DFT results

| Formula | System | Functional | Remark | Result |
|---|---|---|---|---|
| amorphous In-Ga-Zn oxide (In:Ga:Zn = 1:1:4) | Zn atom (neighbours O at 1.90, 1.94 and 2.07 Å; nearest metal Zn at 2.76 Å; 1.7 Å from the defect) at an O vacancy (charge +1; the missing O was bonded to 1 In and 3 Zn; nearest metals Zn at 1.7 Å, Zn at 1.7 Å, Zn at 1.9 Å, In at 2.4 Å and Ga at 3.6 Å) | LAK on r²SCAN geometries | not checked against measurements; a learned potential made the glass; the isotropic part lacks core polarization; this form is never the stable one in HSE06 | ⁶⁷Zn isotropic hyperfine parameter A_iso 49.4 MHz; smallest-magnitude principal value of the ⁶⁷Zn hyperfine tensor 38.8 MHz; ⁶⁷Zn hyperfine principal value (intermediate in magnitude) 46.0 MHz; largest-magnitude ⁶⁷Zn A-tensor principal component 63.2 MHz |
| O-site vacancy in 1:1 Ga:Zn amorphous oxide (cation atomic ratio) | 162-atom cell, configuration 5 | HISS + transition-state theory with r²SCAN prefactors | a learned potential made the glass; not checked against measurements; the highest saddle's energy is only estimated; a lower path may be missing | log₁₀(D / cm² s⁻¹) in charge state +2 at 100 °C -23.8; log₁₀(D / cm² s⁻¹) in charge state +2 at 200 °C -18.6; log₁₀(D / cm² s⁻¹) in charge state +2 at 300 °C -15.4; log₁₀(D / cm² s⁻¹) in charge state +2 at 400 °C -13.4 |
| V_S in free-standing monolayer 2H-WS₂ | - | hybrid DFT (HSE06) | - | equilibrium charge state at midgap 0.00 e; highest thermodynamically stable charge state 0.00 e; lowest accessible stable charge state q -1 e |
| cleavage of the NbI–I bond in gas-phase NbI₂ | - | PBE0-D3(BJ)//ωB97X-D3(BJ) | not checked against measurements; includes a large, rough spin-orbit shift | bond dissociation energy (BDE) at 0 K 3.48 eV |
| free pair of neutral chlorine and selenium atoms | most stable electronic state found, E = 0 for the dissociated atoms | scalar-relativistic ωB97M-V | not checked against measurements | interaction energy ΔE_int at 1.8 Å -1.141 eV; interaction energy ΔE_int at 2 Å -2.606 eV |
| gas-phase reaction GeF3 → GeF2 + F | - | ωB97M(2)//PBE0-D3(BJ) | - | BDE_298 274.8 kJ/mol |
| bare alpha-Al₂O₃ (0001) | C atom (bonded to 3 F and C) of intact adsorbed CF3COOH, 0.73 nm⁻² coverage | r²SCAN+rVV10 | at best metastable, as a reacted form is lower; a bond of the surface opens | minimum C–F bond length 1.30 Å; longest C–F bond length 1.49 Å; bonded C–C distance 1.56 Å; vertical offset Δz from the highest non-H atom of the pre-adsorption surface 2.5 Å |
| amorphous In-Ga-Zn oxide (In:Ga:Zn = 1:3:2) | O atom (bonded to 2 Ga and 1 Zn at 1.84 to 2.01 Å), defect-free, quenched sample 5 | r²SCAN with semicore states | such values missed their lab check; a learned potential made the glass | C_Q (e²qQ/h) of ¹⁷O 3.76 MHz |